Calculated properties

hybrid DFT (HSE06) run on cubic MgZr3As (space group Pm-3m, no. 221) finished: computed band gap = 0.00 eV